Crystal	System	Method	Remark	Result
amorphous SiOCN containing 11 atomic percent hydrogen (modeled as Si40O40N18C10H14)	one NH3 molecule, at one cell's bottleneck, in a ring of 8 Si, 1 C, 2 N and 5 O atoms, centred 2.03 Å from the nearest atom of the undisturbed glass, closest contact H to H 2.07 Å, at the transition state	r²SCAN+rVV10	the glass is a bond-switching model	7th highest harmonic frequency of the guest (host atoms fixed) 420 cm^-1; 8th highest harmonic frequency of the guest (host atoms fixed) 310 cm^-1; 9th highest harmonic frequency of the guest (host atoms fixed) 280 cm^-1; 10th highest harmonic frequency of the guest (host atoms fixed) 260 cm^-1; 11th highest harmonic frequency of the guest (host atoms fixed) 230 cm^-1
compacted SiO2 glass	one Cl2 molecule, at one cell's lowest site, centred 2.18 Å from the nearest atom of the undisturbed glass, closest contact Cl to O 2.44 Å, at rest	r²SCAN+rVV10	the glass is a bond-switching model; for the intact gas, which may also react with the glass	harmonic wavenumber ν̃ of the highest-frequency guest mode in a rigid glass matrix 560 cm^-1; harmonic wavenumber ν̃ of the 2nd highest guest mode in a rigid glass matrix 240 cm^-1; 3rd largest harmonic wavenumber of the guest species with the host immobilized 180 cm^-1; 4th highest harmonic frequency of the guest (host atoms fixed) 150 cm^-1; 5th highest harmonic frequency of the guest (host atoms fixed) 120 cm^-1; 6th highest harmonic frequency of the guest (host atoms fixed) 110 cm^-1
amorphous hydrogenated silicon carbonitride (a-SiCN:H) containing 21 at.% hydrogen (Si46N32C26H28 model)	one CH4 molecule, at one cell's bottleneck, in a ring of 7 Si, 2 C and 5 N atoms, centred 0.42 Å from the nearest atom of the undisturbed glass, closest contact H to Si 1.86 Å, at the transition state	r²SCAN+rVV10	the glass is a bond-switching model; bonds of the glass change; for the intact gas, which may also react with the glass	7th highest harmonic frequency of the guest (host atoms fixed) 1380 cm^-1; 8th highest harmonic frequency of the guest (host atoms fixed) 1310 cm^-1; 9th highest harmonic frequency of the guest (host atoms fixed) 1280 cm^-1; 10th highest harmonic frequency of the guest (host atoms fixed) 820 cm^-1; 11th highest harmonic frequency of the guest (host atoms fixed) 640 cm^-1; 12th highest harmonic frequency of the guest (host atoms fixed) 460 cm^-1
porous organosilicate glass (SiCOH) with two methyl groups to three Si (modelled as Si27C18O45H54)	one Kr atom, at one cell's lowest site, centred 3.15 Å from the nearest atom of the undisturbed glass, closest contact Kr to H 3.21 Å, at rest	r²SCAN+rVV10	the glass is a bond-switching model	harmonic wavenumber ν̃ of the highest-frequency guest mode in a rigid glass matrix 40 cm^-1; harmonic wavenumber ν̃ of the 2nd highest guest mode in a rigid glass matrix 40 cm^-1